## Ba4SnP (P4/mmm)
PBEsol results
near-Fermi-level density of states (DOS, window half-width ≈ 0.2 eV): 0.693 states/eV per atom
G<sub>VRH</sub>: 10.03 GPa
VRH Young's modulus: 26.60 GPa
elastic stiffness coefficient c<sub>11</sub>: 40.16 GPa
elastic stiffness coefficient c<sub>12</sub>: 22.78 GPa
elastic stiffness coefficient c<sub>13</sub>: 12.83 GPa

## MgSn<sub>4</sub>ZnO<sub>6</sub>, isolated sheet
HSE06 results
unit cell dimension a: 5.443 Å
unit-cell edge length b: 16.18 Å
vertical distance between the top and bottom atoms: 2.423 Å

## ScIr<sub>3</sub>B<sub>2</sub> (P6/mmm, #191)
r2SCAN-L results
remark: doubtful: the cell's symmetry or starting geometry may have kept it from a lower structure
near-Fermi-level density of states (DOS, window half-width ≈ 0.4 eV): 0.401 states/eV per atom

## CrGa3 (P42/mnm), neutral Ga vacancy (2-fold site), 32-atom cell
WC results
remark: doubtful: the moment doesn't fit the electron count, so bands are partly filled on this k-mesh
net spin magnetisation per cell: 1.147 μ_B
largest atomic spin magnetic moment: 0.490 μ_B

## CaSe<sub>2</sub>O<sub>5</sub> (001) (C2/c, #15), thickness t = 5.4 Å
PBEsol results
electron affinity: 2.77 eV

## V<sub>2</sub>Pd<sub>2</sub>C (R-3m, #166)
PBEsol results
bulk modulus B: 215 GPa

## BaCaZn (110) (P4/nmm, #129), thickness t = 10.9 Å
HSE12s results
near-Fermi-level density of states (DOS, window half-width ≈ 0.2 eV): 0.922 states/eV per atom

## alpha-B (R-3m), (10-11) surface, 4.0 Å film
HSE06 results
ionization potential: 5.40 eV

## La<sub>5</sub>In<sub>3</sub> (C2/c, #15)
r2SCAN+SOC results
near-Fermi-level density of states (DOS, window half-width ≈ 0.4 eV): 1.013 states/eV per atom

## SrCa<sub>2</sub>N<sub>2</sub> (11-20) (P-3m1, #164), thickness t = 7.9 Å
PET-OMat-S (machine-learned potential) results
specific surface energy: 0.80 J m-2

## InGa<sub>2</sub>AlSe<sub>6</sub> (001) (C2/c, #15), thickness t = 13.0 Å
mBEEF results
ionization potential: 6.39 eV

## V6WO12 (R-3), neutral W-on-V antisite, 38-atom cell, from the pure elements
r²SCAN results
E<sub>f</sub>: 2.79 eV

## Mn2Rh3Sb (P-3m1), (10-10) surface, 3.8 Å film
r²SCAN results
remark: doubtful: it includes the strain energy of another functional's geometry
specific surface energy: 1.88 J m-2

## PtTa2Se6 (C2/m), sheet, 2 layers
HSE06+D3(BJ) results
remark: doubtful
electron work function: 5.13 eV

## SrCo<sub>2</sub>Ga<sub>5</sub> (Immm, #71)
r2SCAN+rVV10 results
V/N: 17.0 Å^3/atom

## MgHgZn<sub>2</sub>S<sub>4</sub> (I-42m, #121), P<sub>S</sub>, substitution level 1/16
r²SCAN results
substitution energy: 2.51 eV

## MoNi3 (P63/mmc)
PBEsol results
remark: without LO-TO splitting
top zone-centre optical mode: 275 cm-1

## Ba<sub>4</sub>Ag<sub>2</sub>O (P2<sub>1</sub>/m, #11)
HSE06 results
remark: doubtful: it includes the strain energy of another functional's geometry
formation energy: -0.87 eV atom⁻¹

## CoNiCu<sub>3</sub> (Imm2, #44)
HSE06 results
calculated electronic band gap: 0.00 eV

## GeTe<sub>2</sub>, (001) thin film, thickness of about 12 Å, with substitution of the outermost Te by Se
r²SCAN results
calculated electronic band gap: 0.69 eV

## ZrTi<sub>3</sub>N (Pm-3m, #221), V<sub>N</sub><sup>0</sup>, supercell size: 35 atoms, reference: pure elements
HSE06 results
remark: doubtful: it includes the strain energy of another functional's geometry
E<sub>f</sub>: 3.61 eV

## Ti3VWC5 (R3m), B substituting for C (site 4 of 5), 1 in 20
N12 results
remark: doubtful: it includes the strain energy of another functional's geometry
substitution energy: -0.65 eV

## CaPtPdGa<sub>2</sub> (P4/nmm, #129)
PET-OMAD-S (machine-learned potential) results
G<sub>VRH</sub>: 19.61 GPa
VRH Young's modulus: 55.23 GPa
elastic stiffness coefficient c<sub>11</sub>: 118.5 GPa
elastic stiffness coefficient c<sub>12</sub>: 77.15 GPa
elastic stiffness coefficient c<sub>13</sub>: 100.7 GPa
elastic stiffness coefficient c<sub>33</sub>: 137.8 GPa

## SrRh<sub>2</sub>Sn<sub>2</sub> (101) (I4/mmm, #139), thickness t = 8.2 Å
PBEsol results
near-Fermi-level density of states (DOS, window half-width ≈ 0.2 eV): 0.495 states/eV per atom